Simulation summary

crystal	case	functional	remark	segregation energy relative to a substitutional site in bulk Rh (negative = favorable segregation) [eV]
In at the Σ5 (210)[001] symmetric tilt grain boundary in fcc Rh	substituting for Rh 1.8 Å from the boundary plane, one solute atom per 0.81 nm²	r²SCAN	this method missed its lab check	-0.52